DFT results

Calculations on Pb₆CdSnS₈ (P2/m, no. 10) with PBEsol yield a theoretical gap between filled and empty levels of 0.000 eV.
Calculations on the (10-10) surface of Zr3PtNi2Zn3 (P-62m) (12.0 Å film) with HSE06 yield a theoretical band gap of 0.00 eV.
Calculations on Bi incorporated on the Sb sublattice in Ga₄GeSb₂Se (I-42m, no. 121) (1 in every 10 substituted) with HSE06 (remark: doubtful: it includes the strain energy of another functional's geometry) yield a substitution energy of 0.53 eV.
Calculations on the (110) surface of Fr2NiCl6 (Fm-3m) (3.6 Å film) with PBEsol yield a surface energy of 0.13 J/m2.
With r2SCAN+D3(BJ)-ATM, we obtain for Sb incorporated on the Te sublattice (site 2 of 3) in HfZrSeTe₃ (Cm, no. 8) (1 in every 18 substituted) (remark: doubtful: it includes the strain energy of another functional's geometry) a substitution energy of 1.53 eV.
Calculations on a (110) film of BeGeN2 (about 7 Å thick (on the ordered crystal's own axes), with Mg for the outermost Be) with rVV10 yield an electron affinity of 3.35 eV.
Calculations on a neutral P vacancy in LaCo₂SiP (I4mm, no. 107) (25 atoms per supercell, pure elements as reference) with PBEsol yield a formation energy of 4.17 eV.
Calculations on As incorporated on the P sublattice in Na₂ThP₂ (P-3m1, no. 164) (1 in every 18 substituted) with r2SCANh yield a theoretical widest gap near the Fermi level of 2.171 eV and a theoretical gap between filled and empty levels of 2.171 eV.
With WC, we obtain for NaCu₃ZrSe₂S₂ (Cmm2, no. 35) a hole mass (harmonic mean over directions) of 0.785 m_e.
Calculations on O incorporated on the N sublattice (site 1 of 5) in TaW₃MoN₅ (P3m1, no. 156) (1 in every 20 substituted) with HSE06 yield a density of states within about 0.4 eV of the Fermi level of 0.298 states/eV per atom.
With PBEsol, we obtain for a thin (100)-oriented layer of MgY₄In₃ (thickness ≈ 10 Å, indexed as {110} in the underlying cubic cell) a lattice constant a of 5.234 Å, a lattice constant b of 14.93 Å, a mean distance to the nearest neighbour of 3.185 Å and a height between the outermost atoms of 8.134 Å.
Calculations on Zn incorporated on the Al sublattice (site 1 of 5) in Sr₂AuAl₇ (P4mm, no. 99) (1 in every 28 substituted) with r2SCAN yield a lattice constant a of 4.339 Å, a lattice constant c of 11.48 Å, a mean distance from the doped site to its 5 nearest neighbours of 2.658 Å and a change in volume per atom of -0.381 %.
Calculations on Pb4Se3Te (C2/m) with HSE06 yield a lattice constant a of 4.426 Å, a lattice constant b of 7.671 Å and a lattice constant c of 14.67 Å.
Calculations on ZnGa2Po2Te2 (C2) with LDA (remark: doubtful: it includes the strain energy of another functional's geometry) yield an energy of mixing from ZnGa2Po4 and ZnGa2Te4 in the Fmm2 structure of 1.573 meV/atom.
Calculations on a thin (110)-oriented layer of ordered In₀.₅Ga₀.₅As (about 8 Å thick, with antimony in place of the outermost arsenic) with r2SCAN yield an electron affinity of 3.79 eV.
Calculations on Ga incorporated on the Cd sublattice (site 2 of 5) in ordered Cd₀.₈₇₅Zn₀.₁₂₅S (Amm2, no. 38) (1 in every 14 substituted) with SOGGA yield a theoretical widest gap near the Fermi level of 0.948 eV and a theoretical gap between filled and empty levels of 0.000 eV.
With r2SCAN, we obtain for Ge incorporated on the Al sublattice (site 1 of 3) in WAl₅ (P6₃22, no. 182) (1 in every 40 substituted) a density of states within about 0.4 eV of the Fermi level of 0.191 states/eV per atom.
Calculations on a neutral Ag vacancy (next to 11 Ag and 1 Rh) in RhAg₈ (I4/mmm, no. 139) (supercell of 27 atoms) with r2SCAN yield a mean outward shift of the defect site's first shell of neighbours of -0.026 Å and a largest shift of a host atom of 0.058 Å.
Calculations on Hf₂VRh₅ (Pbam, no. 55) with WC yield a density of states within about 0.4 eV of the Fermi level of 0.752 states/eV per atom.
Calculations on the (101) surface plane of VMo₄Si₃ (I4/mcm, no. 140) (4.3 Å thick layer) with PBEsol+DMFT yield a theoretical band gap of 0.00 eV.
Calculations on CoCrP₂ (Pmc2₁, no. 26) with PBEsol yield a formation energy of -0.67 eV/atom.
With r2SCAN+D3(BJ), we obtain for Zr substituting for Sb in rhombohedral Sb (R-3m) (1 in 54) a substitution energy of 0.37 eV.
With PBEsol, we obtain for BaMg₂AgZn (I4mm, no. 107) an elastic constant C33 of 51.03 GPa, an elastic constant C44 of 19.34 GPa and a Poisson's ratio (Hill average) of 0.387.
With HSEsol, we obtain for LiRuF₆ (P312, no. 149) a theoretical widest gap near the Fermi level of 3.305 eV, a theoretical gap between filled and empty levels of 3.305 eV and a largest spin moment on one atom of 2.262 μB.
Calculations on a neutral P vacancy (site 5 of 7) in In4Al3P7 (R3m) (42-atom cell, from the pure elements) with HSE06 (remark: doubtful: it includes the strain energy of another functional's geometry) yield a formation energy of 2.79 eV.
Calculations on the (111) surface plane of Ti₂Rh₆B (Fm-3m, no. 225) (13.5 Å thick layer) with PBEsol yield a work function of 5.30 eV.
Calculations on YIrPtSi₂ (P4/nmm, no. 129) with PBEsol yield a bulk modulus of 186 GPa.
With r2SCAN, we obtain for a neutral Sc vacancy (site 3 of 3) in Y₂Sc₃InN₆ (Pmm2, no. 25) (supercell of 24 atoms) a mean outward shift of the defect site's first shell of neighbours of 0.237 Å and a largest shift of a host atom of 0.247 Å.
With HISS, we obtain for a thin (110)-oriented layer of Ti₅Ru₃ (about 9 Å thick, with manganese in place of the outermost ruthenium) a density of states within about 0.2 eV of the Fermi level of 0.574 states/eV per atom.
Calculations on IrRu₈ (I4/mmm, no. 139) with r2SCAN yield a density of states within about 0.4 eV of the Fermi level of 1.000 states/eV per atom.
Calculations on BaIr₂As₂ (I4/mmm, no. 139) with r2SCAN+rVV10+SOC yield a density of states within about 0.2 eV of the Fermi level of 0.524 states/eV per atom.
Calculations on W incorporated on the Nb sublattice in NbRu₃Si₂ (P4/mmm, no. 123) (1 in every 4 substituted) with HSE12s yield a density of states within about 0.4 eV of the Fermi level of 0.366 states/eV per atom.